First-principles data

* MgScIr2Ga2 (P-3m1), (11-20) surface, 6.5 Å film: optB88-vdW (remark: doubtful: it includes the strain energy of another functional's geometry) surface energy 1.66 J/m2